First-principles data

crystal & space group & case & theory & remark & theoretical energy gap [eV] & measured \\
\hline
Mo1 N4 Ti1 Zr2 & No. 25 & - & mBEEF & - & 0.00 & - \\
barium stannate (BaSnO$_{3}$) & No. 148 & - & HSE06 & - & 4.48 & BaSnO3 (phase not stated): band gap = 2.99 eV (single crystal, 297 K, indirect, undoped, extrapolated absorption edge, optical absorption) \\
Ba2 Ge1 Sn1 & No. 5 & - & LDA & - & 0.00 & - \\
SrAlPd2Ga & I-4m2 & - & r²SCAN & - & 0.00 & - \\
Ba2 Pb1 S4 Sr1 & No. 10 & - & AM05 & - & 2.21 & - \\
Ge3 Mo1 Si1 Ti1 & No. 5 & (010) in-plane biaxial strain of -0.75% & HSE06 & - & 0.00 & - \\
Bi1 Cu1 O4 & No. 65 & (001) in-plane biaxial strain of -1% & HISS & doubtful: it relaxed to a cell whose proportions differ from the given one's by over 8% & 0.00 & - \\
Sr2AuBi & Fm-3m & - & HSE06 & - & 0.65 & - \\